{"formula": "monoclinic CoSi3Zr3", "sg": "C2/m, monoclinic", "case": "substitutional Ta on the Zr site (7-fold site), 1 in 18", "xc": "GGA-PBEsol", "ΔE_sub [eV]": 1.07}
{"formula": "chalcopyrite CuInTe2", "case": "substitutional Pb on the In site, 1 in 8", "xc": "optB88-vdW", "remark": "doubtful: it includes the strain energy of another functional's geometry", "ΔE_sub [eV]": 0.69}